Computed values

Formula; Symmetry; Case; Method; κ_lat,c (300 K, BTE, PBEsol) [W/(m K)]
MgSnN2; P-4m2; temperature: 300; DFT (PBEsol); 49.89
Cs2PbGe; I-42d; temperature: 300; DFT (PBEsol); 0.19